Calculations on Sc<sub>2</sub>Pd<sub>3</sub>Al (P-3m1, trigonal) with PBEsol yield a density of states within about 0.4 eV of the Fermi level of 0.566 states/eV per atom, a shear modulus (Hill average) of 38.39 GPa, a Young's modulus (Hill average) of 105.3 GPa, an elastic constant C11 of 199.8 GPa, an elastic constant C12 of 108.0 GPa and an elastic constant C13 of 101.0 GPa. With MACE-MPA-0 (machine-learned potential), we obtain for Pd substituting for Rh (next to 4 Mg and 4 Y) in MgY2Rh3 (P-3m1) (1 in 18) a substitution energy of -0.23 eV.